Simulation summary

Within PBE+D3(BJ), Ga₈Te₃Se₃S₂ [P3m1] (remark: doubtful: the gap is so narrow that the bands may be inverted) is found to have an orientationally averaged effective hole mass (harmonic average) of 0.263 m₀.

orthorhombic ZnSiN₂ was studied in DFT-PBEsol, where its orientationally averaged effective hole mass (harmonic average) equals 1.186 m₀.